DFT results

We ran PBE0-D3(BJ)//ωB97X-D3(BJ) on the gas-phase ion-pair formation e⁻ + AsCl2(NHtBu) → AsCl2⁻ + NHtBu⁺ (rearranged) + e⁻ (remark: not checked against measurements; a ground state's spin is unsure) and found that its thermochemical reaction threshold ΔE(0 K) is 6.02 eV.
When the gas-phase dissociative electron attachment e⁻ + GaH2(NEt2) → GaH(NEt2) + H⁻ is calculated with r2SCAN-D4//ωB97X-D3(BJ) (remark: not checked against measurements), the thermochemical reaction threshold ΔE(0 K) is 2.66 eV.
When the gas-phase dissociative electron attachment e⁻ + InMe2(NEtMe) → InMe(NEtMe) + CH3⁻ is calculated with r2SCAN-D4//ωB97X-D3(BJ) (remark: not checked against measurements), the thermochemical reaction threshold ΔE(0 K) is 2.53 eV.
When the gas-phase dissociative ionization e⁻ + TiF4(OMe2) → TiF4 + Me2O⁺ + 2 e⁻ is calculated with PBE0-D3(BJ)//ωB97X-D3(BJ) (remark: not checked against measurements), the thermochemical reaction threshold ΔE(0 K) is 10.15 eV.
When the gas-phase dissociative ionization e⁻ + SeH(tBu) → Se(tBu) + H⁺ + 2 e⁻ is calculated with r2SCAN-D4//ωB97X-D3(BJ) (remark: not checked against measurements), the thermochemical reaction threshold ΔE(0 K) is 16.79 eV.
When dissociative electron attachment to gas-phase MoCl(CO)5 yielding Cl⁻ and Mo(CO)5 is calculated with PBE0-D3(BJ)//ωB97X-D3(BJ) (remark: not checked against measurements), the thermochemical reaction threshold ΔE(0 K) is -0.95 eV.
We ran PBE0-D3(BJ)//ωB97X-D3(BJ) on F-atom loss on electron ionization of gaseous AlF2Br (products: AlFBr⁺ + F + 2 e⁻) (remark: not checked against measurements) and found that its thermochemical reaction threshold ΔE(0 K) is 14.45 eV.
When Cl-atom loss on electron ionization of gaseous PCl4 (products: PCl3⁺ + Cl + 2 e⁻) is calculated with CCSD(T)//ωB97X-D3(BJ) (remark: not checked against measurements), the thermochemical reaction threshold ΔE(0 K) is 10.62 eV.
We ran r2SCAN-D4//ωB97X-D3(BJ) on the gas-phase dissociative ionization e⁻ + PdCl2(PMe3) → PdCl(PMe3)⁺ + Cl + 2 e⁻ (remark: not checked against measurements) and found that its thermochemical reaction threshold ΔE(0 K) is 10.59 eV.
When the gas-phase dissociative electron attachment e⁻ + CoMe → Co + CH3⁻ is calculated with ωB97M-V//ωB97X-D3(BJ) (remark: not checked against measurements; the double hybrid and the other functionals disagree), the thermochemical reaction threshold ΔE(0 K) is 2.56 eV.
When the gas-phase dissociative electron attachment e⁻ + GaMe2(OEt) → GaMe2⁻ + OEt is calculated with r2SCAN-D4//ωB97X-D3(BJ) (remark: not checked against measurements; a structure keeps a stray imaginary mode), the thermochemical reaction threshold ΔE(0 K) is 2.95 eV.
When the gas-phase dissociative ionization e⁻ + SeHPh → SePh⁺ + H + 2 e⁻ is calculated with ωB97M-V//ωB97X-D3(BJ) (remark: not checked against measurements), the thermochemical reaction threshold ΔE(0 K) is 11.25 eV.
When the gas-phase dissociative electron attachment e⁻ + TeEtCl → TeCl⁻ + C2H5 is calculated with B2GP-PLYP-D3(BJ)//ωB97X-D3(BJ) (remark: not checked against measurements), the thermochemical reaction threshold ΔE(0 K) is -0.12 eV.
We ran CCSD(T)//ωB97X-D3(BJ) on the gas-phase dissociative electron attachment e⁻ + CrCl4 → CrCl3⁻ + Cl (remark: not checked against measurements; a large triples correction) and found that its thermochemical reaction threshold ΔE(0 K) is -1.13 eV.
When dissociative electron attachment to gas-phase SiH3O yielding O⁻ and SiH3 (parent molecule: siloxy radical) is calculated with r2SCAN-D4//ωB97X-D3(BJ) (remark: not checked against measurements), the thermochemical reaction threshold ΔE(0 K) is 3.12 eV.
We ran B2GP-PLYP-D3(BJ)//ωB97X-D3(BJ) on the gas-phase dissociative ionization e⁻ + Te(iPr) → Te + iPr⁺ + 2 e⁻ (remark: not checked against measurements; a structure keeps a stray imaginary mode) and found that its thermochemical reaction threshold ΔE(0 K) is 9.38 eV.
We ran ωB97M-V//ωB97X-D3(BJ) on the gas-phase dissociative ionization e⁻ + SiCl(NH3) → Si(NH3) + Cl⁺ + 2 e⁻ (remark: not checked against measurements) and found that its thermochemical reaction threshold ΔE(0 K) is 17.39 eV.
We ran r2SCAN-D4//ωB97X-D3(BJ) on the DEA reaction of an isolated Si(NC4H8) molecule yielding Si⁻ and neutral NC4H8 (ligand: pyrrolidino) (remark: not checked against measurements) and found that its thermochemical reaction threshold ΔE(0 K) is 2.20 eV.
We ran B2GP-PLYP-D3(BJ)//ωB97X-D3(BJ) on the gas-phase ion-pair formation e⁻ + GeH3Me → GeH3⁺ + CH3⁻ + e⁻ (remark: not checked against measurements) and found that its thermochemical reaction threshold ΔE(0 K) is 11.23 eV.
We ran PBE0-D3(BJ)//ωB97X-D3(BJ) on the gas-phase ion-pair formation e⁻ + Ir(acac)(CO) → Ir(acac)⁻ + CO⁺ + e⁻ (acac: acetylacetonato) (remark: not checked against measurements; a ground state's spin is unsure) and found that its thermochemical reaction threshold ΔE(0 K) is 16.57 eV.
When the dipolar dissociation (DD) channel e⁻ + SiHBr → H⁻ + [SiBr]⁺ + e⁻ (gas phase) is calculated with B2GP-PLYP-D3(BJ)//ωB97X-D3(BJ) (remark: not checked against measurements), the thermochemical reaction threshold ΔE(0 K) is 9.70 eV.
We ran B2GP-PLYP-D3(BJ)//ωB97X-D3(BJ) on the gas-phase dissociative ionization e⁻ + ZnH(NEtMe) → Zn(NEtMe) + H⁺ + 2 e⁻ (remark: not checked against measurements) and found that its thermochemical reaction threshold ΔE(0 K) is 16.99 eV.
When H-atom loss on electron ionization of gaseous CF3CH2OH (products: CF3CHOH⁺ + H + 2 e⁻) (parent molecule: 2,2,2-trifluoroethanol) is calculated with r2SCAN-D4//ωB97X-D3(BJ), the thermochemical reaction threshold ΔE(0 K) is 12.18 eV.
We ran PBE0-D3(BJ)//ωB97X-D3(BJ) on the gas-phase dissociative electron attachment e⁻ + PtS2 → PtS + S⁻ (remark: not checked against measurements) and found that its thermochemical reaction threshold ΔE(0 K) is 1.39 eV.
We ran B2GP-PLYP-D3(BJ)//ωB97X-D3(BJ) on dissociative electron attachment to gas-phase MoS3 yielding S⁻ and MoS2 (remark: not checked against measurements; spin-contaminated) and found that its thermochemical reaction threshold ΔE(0 K) is 2.79 eV.
We ran PBE0-D3(BJ)//ωB97X-D3(BJ) on the NiCl⁺ + OH⁻ channel in the electron-impact ion-pair dissociation of gas-phase NiCl(OH) (remark: not checked against measurements) and found that its thermochemical reaction threshold ΔE(0 K) is 11.21 eV.
We ran PBE0-D3(BJ)//ωB97X-D3(BJ) on the gas-phase dissociative ionization e⁻ + Mg(tBu)Cl → Mg(tBu) + Cl⁺ + 2 e⁻ (remark: not checked against measurements) and found that its thermochemical reaction threshold ΔE(0 K) is 17.62 eV.
When dissociative electron attachment to gas-phase (CF3)2CHOH yielding H⁻ and (CF3)2COH (parent molecule: hexafluoroisopropanol) is calculated with CCSD(T)//ωB97X-D3(BJ) (remark: not checked against measurements), the thermochemical reaction threshold ΔE(0 K) is 3.41 eV.
We ran B2GP-PLYP-D3(BJ)//ωB97X-D3(BJ) on the gas-phase dissociative ionization e⁻ + CF3CH=CHF → CF3 + CHF=CH⁺ (rearranged) + 2 e⁻ (parent molecule: (E)-1,3,3,3-tetrafluoropropene) (remark: this method's mean absolute error is over its lab check's limit) and found that its thermochemical reaction threshold ΔE(0 K) is 13.35 eV.
When the gas-phase dissociative electron attachment e⁻ + SiCpMe3 → SiCpMe2⁻ + CH3 is calculated with B2GP-PLYP-D3(BJ)//ωB97X-D3(BJ) (remark: not checked against measurements), the thermochemical reaction threshold ΔE(0 K) is 2.63 eV.
We ran CCSD(T)//ωB97X-D3(BJ) on F-atom loss on electron ionization of gaseous PtOF (products: PtO⁺ + F + 2 e⁻) (remark: not checked against measurements; a ground state's spin is unsure) and found that its thermochemical reaction threshold ΔE(0 K) is 13.70 eV.
When dissociative electron attachment to gas-phase Si2HCl5 yielding Cl⁻ and SiCl3SiHCl (parent molecule: pentachlorodisilane) is calculated with PBE0-D3(BJ)//ωB97X-D3(BJ) (remark: not checked against measurements), the thermochemical reaction threshold ΔE(0 K) is 0.97 eV.